Calculated properties

## Ga6PNAs3Sb [Pm, no. 6]
r2SCAN+SOC results
remark: doubtful: it includes the strain energy of another functional's geometry
energy of mixing from Ga6P2As3Sb and Ga6N2As3Sb in the Pmm2 structure: 14.11 meV/atom